Calculated properties

Mn6FeCo3Ge6 (space group P312) / PBEsol / D_calc: 8.292 g/cm³ / average nearest-neighbor distance ⟨dNN⟩: 2.407 Å / a-axis length: 6.906 Å / lattice parameter c: 4.840 Å / mean interatomic distance between iron and its 8 nearest neighbouring atoms: 2.442 Å / mean interatomic distance between cobalt and its 8 nearest neighbouring atoms: 2.424 Å